- HZO (HfZrO4) [No. 7], Al_Zr, polar orthorhombic phase, Hf and Zr in alternate (001) planes, charge 0, spin 1/2, about C1 symmetry, nucleus: Zr with 7 O at 2.04 to 2.29 Å, 3.68 Å from the atom with the most spin: DD-PBE0 on HSE06 geometries (remark: a lower, rearranged state exists) quadrupole coupling eQVzz/h of ⁹¹Zr -19.8 MHz, net spin on the atom (in its Voronoi cell) -0.001 electrons
- monoclinic zirconium dioxide [No. 14], Cl_O, charge 0, spin 1/2, on the O site with 3 Zr at a mean 2.09 Å, about C1 symmetry, nucleus: Zr with 7 O at 2.06 to 2.30 Å, 5.58 Å from the atom with the most spin: HSE06 (remark: not checked against measurements) quadrupole coupling eQVzz/h of ⁹¹Zr -25.8 MHz, field-gradient asymmetry η 0.31